Calculated properties

compound	space group	system	method	remark	result
4H-silicon carbide	P6$_3$mc, No. 186	C-site B adjacent to C-site O, 4H polytype, charge 0, spin 1/2, on the hexagonal site of C and the quasi-cubic site of C, about Cs symmetry, nucleus: C with 4 Si at 1.87 to 1.89 Å, 4.62 Å from the atom with the most spin	HSE06	-	isotropic ¹³C hyperfine coupling a 16.7 MHz; axial ¹³C hyperfine coupling b (A∥ = a + 2b) 1.71 MHz; net spin on the atom (in its Voronoi cell) 0.018 electrons; net s spin on the atom (in its PAW sphere) 0.003 electrons; net p spin on the atom (in its PAW sphere) 0.009 electrons
Rh(100) + 0.9 O/nm² (adsorbed on the bare surface)	-	in-plane supercell area: 1.15 nm2	rev-vdW-DF2//r²SCAN+rVV10	r2SCAN+rVV10 missed its lab check on level shifts	work function 5.45 eV; change in work function from the unmodified surface 0.07 eV
HfO$_2$($\bar{1}$11) (monoclinic, hydroxylated, 2.3 terminal OH nm⁻² + 2.3 bridging OH nm⁻²)	-	Hf atom (in Br3Hf; bonded to 3 Br, and to 3 O of the surface) of reacted HfBr4 (split into Br3Hf (on Hf and O) and Br (on Hf)), surface concentration Γ = 0.76 nm⁻²	r²SCAN+rVV10	other products may be lower	shortest bond length Hf-Br 2.50 Å; longest bond length Hf-Br 2.70 Å; shortest bond length Hf-O (to the surface) 1.98 Å; longest bond length Hf-O (to the surface) 2.24 Å; height above the adsorbate-free surface's top heavy atom 0.7 Å
one Cs atom on free-standing pristine monolayer 1H-MoTe2	-	at its deepest site	r²SCAN+rVV10	-	distance from the sheet's mid-plane 4.86 Å; Bader charge of Cs 0.87 e; shortest Cs-Te distance 3.72 Å